First-principles data

Q: What does DFT (LDA) give for VK3S2Se2 (space group Cmm2, orthorhombic) (remark: doubtful)?
A: The reciprocal of the direction-averaged inverse hole effective mass is 7.036 m0.